HfTi3Si4 (Pmmm) by DFT (r2SCAN) -> formation enthalpy -0.49 eV per atom
ScPtAu<sub>2</sub> (P4/mmm) by r2SCAN-L -> formation enthalpy -0.62 eV per atom
Bi<sub>2</sub>WO<sub>6</sub> (bismuth tungstate) (C2/m), -4.5% [010] uniaxial strain, lateral dimensions fixed by DFT-PBEsol -> conduction-band effective mass 1.40 m₀
TiNbSe<sub>2</sub>Te<sub>2</sub> (C2/m) by r2SCAN+D3(BJ) -> density of electronic states g(E) within roughly 0.4 eV on either side of the Fermi level 0.634 states/eV per atom
BaCa2NP (P4/mmm) by DFT-PBEsol -> volume per atom 24.0 Å^3/atom
MgPbSSe (R3m) by GLLB-SC -> conduction-band effective mass 0.31 m₀
VCu (P4/mmm) by DFT (r2SCAN) -> formation enthalpy 0.12 eV per atom
CS<sub>2</sub> (carbon disulfide) (P4<sub>2</sub>/mnm), biaxial ε<sub>∥</sub> = +0.75%, (001) plane by DFT (LDA) -> wavenumber of the lowest-lying optical phonon at the Brillouin zone centre (negative if imaginary) 45.37 cm^-1